DFT results

Calculations on tetragonal ZnCs2Cl2Br2 in I4/mmm with WC (remark: doubtful) yield a hole effective mass mh* harmonically averaged over directions of 2.034 m0.
Calculations on rock-salt PbTe in Fm-3m (+0.75% uniaxial strain along [110]) with HSE06 yield a calculated Eg (direct) of 1.220 eV. As measured, unstrained PbTe (rocksalt, Fm-3m) has a smallest direct gap of 0.32 eV (300 K).
With PBEsol, we obtain for monoclinic GaInMg4As2N8 in Pm (at the lattice parameters of Mg4InGaSb2N8) a lowest q = 0 optical phonon frequency ν_opt (minus sign if imaginary) of 112.3 cm^-1, a mean electronic dielectric constant ε∞ of 5.715 and an orientationally averaged refractive index in the long-wavelength limit of 2.390.
With LDA, we obtain for orthorhombic Ga2Rh2Y in Fmmm a calculated electronic band gap of 0.00 eV.
With r²SCAN, we obtain for rhombohedral MoNbZrP3 in R3 (at the lattice parameters of TaNbMoP3) a lowest q = 0 optical phonon frequency ν_opt (minus sign if imaginary) of 193.4 cm^-1.
Calculations on GaAl2B2N5 in Cm with HSE06 yield a formation energy per atom of -0.95 eV per atom.
With PBEsol+DMFT, we obtain for tetragonal Pt2Ta5Ti in P-4m2 a calculated electronic band gap of 0.00 eV.
With r2SCAN+D3(BJ)-ATM, we obtain for tetragonal ZnPtRhV in I-4m2 a V/N of 13.7 Å³/atom.